First-principles data

DFT (PBEsol) predicts that a (110)-oriented NiH surface in Fm-3m, no. 225 (film 3.9 angstroms in thickness) has an E_surf of 2.11 J m-2. DFT-LDA gives the (0001) surface of trigonal Te in P3121 (6.0 Å film) an E_surf of 0.29 J m-2. DFT (PBE) gives a (10-10)-oriented Zr2CN surface in P-3m1, no. 164 (film 11.2 angstroms in thickness) an E_surf of 2.32 J m-2. r²SCAN+SOC gives a (10-10)-oriented TiMoN2 surface in P-3m1, no. 164 (film 9.8 angstroms in thickness) (remark: doubtful: it includes the strain energy of another functional's geometry) an E_surf of 2.07 J m-2. DFT (PBEsol) predicts that a (111)-oriented fluorite-type CoSi2 surface (film 12.3 angstroms in thickness) has an E_surf of 1.71 J m-2. DFT-LDA predicts that a (100)-oriented Ni4GeSi surface in Pmn2_1, no. 31 (film 7.5 angstroms in thickness) (remark: doubtful: it includes the strain energy of another functional's geometry) has an E_surf of 2.17 J m-2. DFT-LDA gives a (110)-oriented TiNbSi4 surface in F222, no. 22 (film 6.3 angstroms in thickness) (remark: doubtful: it includes the strain energy of another functional's geometry) an E_surf of 2.69 J m-2. r2SCAN meta-GGA predicts that the (11-20) surface of GaAlP2 in P3m1 (3.8 Å film) has an E_surf of 0.73 J m-2. DFT-LDA gives the (11-20) surface of BaAgAs in P63/mmc (4.5 Å film) an E_surf of 0.86 J m-2. DFT-LDA gives a (100)-oriented InAl3As4 surface in I4/mmm, no. 139 (film 10.7 angstroms in thickness) (remark: doubtful: it includes the strain energy of another functional's geometry) an E_surf of 0.50 J m-2. DFT (PBE) predicts that a (10-10)-oriented HgZnSe2 surface in P6_3mc, no. 186 (film 11.0 angstroms in thickness) has an E_surf of 0.21 J m-2. r2SCAN meta-GGA predicts that a (001)-oriented NaCl-type CaSe surface (film 8.8 angstroms in thickness) (remark: doubtful: it includes the strain energy of another functional's geometry) has an E_surf of 0.43 J m-2.